[optB88-vdW//rev-vdW-DF2] Ir(cyclo[C(CH2CH2)CHCHCHCH]) adsorbed on Ir(100) (remark: the same calculation in rev-vdW-DF2 missed its lab check; an adsorbate's ring lies on the surface, and has nearly left its metal): formation energy, ΔE_form, using solid Ir, CH4 gas and H2 gas as references = 4.95 eV